DFT results

GaAs, complex formed by a gallium-on-arsenic antisite and a silicon atom occupying an arsenic lattice site (Ga_As–Si_As), charge 0, spin 1/2, about C1 symmetry, nucleus: Si with 4 Ga at 2.36 to 2.45 Å, part of the defect, 4.09 Å from the atom with the most spin; DD-PBE0 on HSE06 geometries (remark: sensitive to the k-mesh; the isotropic part lacks core polarization); isotropic ²⁹Si hyperfine coupling a -0.26 MHz; axial ²⁹Si hyperfine coupling b (A∥ = a + 2b) -1.51 MHz